First-principles data

Compound & Case & Theory & Remark & Result \\
\hline
α-cristobalite SiO2(101) with 4.9 single silanols per nm² & reaction O-H* + SiH2(NEt2)2 → O-SiH(NEt2)2* + H2 (first ligand exchange), 1.63 nm² cell & RPBE//r²SCAN+rVV10 & not checked against measurements & reactant E$_{ad}$ (negative for exothermic adsorption) 0.21 eV; overall reaction energy ΔE (isolated reactants → isolated products) -0.59 eV; net energy change from isolated reactants to isolated products at the most favorable site examined -0.41 eV; energy of the adsorbed products relative to the separated reactants, prior to desorption -0.35 eV; volatile by-product desorption energy -0.24 eV \\
amorphous InGaZnO$_4$ surface with an OH density of 6.9 nm⁻² & reaction O-H* + Hf(NMe2)4 → O-Hf(NMe2)3* + HNMe2 (first ligand exchange), slab model with a 1.16 nm² lateral cell & HSE06-D3(BJ)//r²SCAN+rVV10 & not checked against measurements; a more strongly bound state lies off this path; one patch of a glass that a learned potential made & pre-reaction adsorption energy, negative when bound -1.88 eV \\
H-covered Si(110) & reaction AsH3(g) + H* → AsH2* + H2(g) (exchange with a surface group; the two bonds swap partners) at a surface Si atom, 1.25 nm² cell & ωB97M-V//r²SCAN+rVV10 with a CCSD(T) cluster correction & not checked against measurements & pre-reaction adsorption energy, negative when bound -0.18 eV; reaction energy ΔE, separated reactants → separated products -0.35 eV; ΔE$_{rxn}$ from the separated reactants to the adsorbed products, prior to desorption -0.41 eV; energy of desorption of the gaseous product 0.06 eV \\
monoclinic ZrO$_2$($\bar{1}$11) with a bridging hydroxyl coverage of 4.5 OH/nm² & reaction O-H* + Zr(NMe2)4 → O-Zr(NMe2)3* + HNMe2 (first ligand exchange), slab model with a 1.33 nm² lateral cell & r²SCAN+rVV10 & not checked against measurements & pre-reaction adsorption energy, negative when bound -3.07 eV; reaction energy ΔE, separated reactants → separated products -2.62 eV; reaction energy for the lowest-energy site found, between separated reactants and separated products -3.22 eV; ΔE$_{rxn}$ from the separated reactants to the adsorbed products, prior to desorption -3.35 eV; energy of desorption of the gaseous product 0.73 eV \\
clean strained Ge(001)-(2×1), ε$_∥$ = −3.0% & reaction SiH4(g) → SiH3* + H* (dissociative adsorption) at the two atoms of one dimer (bare Ge and bare Ge), slab model with a 2.41 nm² lateral cell & RPBE//r²SCAN+rVV10 & not checked against measurements & pre-reaction adsorption energy, negative when bound 0.10 eV; reaction energy ΔE, separated reactants → product -0.77 eV \\
clean Si$_{0.5}$Ge$_{0.5}$(001)-(2×1) with a$_{in}$-plane = a_Si (ε = −2.0%) & reaction BH3(g) → BH2* + H* (dissociative adsorption) at the two atoms of one dimer (bare Ge and bare Ge), slab model with a 2.36 nm² lateral cell & rev-vdW-DF2//r²SCAN+rVV10 & not checked against measurements; one random arrangement of the alloy & pre-reaction adsorption energy, negative when bound -1.19 eV; reaction energy ΔE, separated reactants → product -1.14 eV \\
fluorinated α-Al2O3(0001), with 15.3 F per nm² & ligand transfer F* + Si(CH3)3(NMe2) → NMe2* + SiF(CH3)3, which hands NMe2 to a top Al atom (originally bonded to 3 O and 3 F), 1.37 nm² cell & rev-vdW-DF2//r²SCAN+rVV10 & not checked against measurements & binding energy of the reactant on the surface before reaction (negative if bound) -0.42 eV; overall reaction energy for the lowest-energy surface structure found, separated reactants to separated products 0.95 eV \\
hydroxylated m-HfO$_2$($\bar{1}$11) with 2.3 terminal and 2.3 bridging OH groups per nm² & reaction OH* + aniline → NHPh* + H2O (surface group's replacement), slab model with a 1.31 nm² lateral cell & r²SCAN+rVV10 & not checked against measurements & pre-reaction adsorption energy, negative when bound -1.58 eV; reaction energy ΔE, separated reactants → separated products 0.19 eV; reaction energy for the lowest-energy site found, between separated reactants and separated products 0.13 eV; ΔE$_{rxn}$ from the separated reactants to the adsorbed products, prior to desorption -1.00 eV; energy of desorption of the gaseous product 1.19 eV \\
β-Si$_3$N$_4$ (0001) surface with NH$_2$ and NH densities of 6.0 and 6.0 nm⁻², respectively & reaction N-H* + Hf(NEt2)4 → N-Hf(NEt2)3* + HNEt2 (first ligand exchange), slab model with a 1.50 nm² lateral cell & ωB97M-V//r²SCAN+rVV10 & not checked against measurements & pre-reaction adsorption energy, negative when bound -1.08 eV; reaction energy ΔE, separated reactants → separated products -0.67 eV; reaction energy for the lowest-energy site found, between separated reactants and separated products -0.85 eV; ΔE$_{rxn}$ from the separated reactants to the adsorbed products, prior to desorption -0.20 eV \\
Cl-covered Si(001)-2×1, with one C atom just under the site & reaction H2(g) + Cl* → H* + HCl(g) (exchange with a surface group; the two bonds swap partners) at a surface Si atom, 2.36 nm² cell & rev-vdW-DF2//r²SCAN+rVV10 & not checked against measurements & pre-reaction adsorption energy, negative when bound -0.04 eV; reaction energy ΔE, separated reactants → separated products 0.72 eV; ΔE$_{rxn}$ from the separated reactants to the adsorbed products, prior to desorption 0.57 eV; energy of desorption of the gaseous product 0.15 eV \\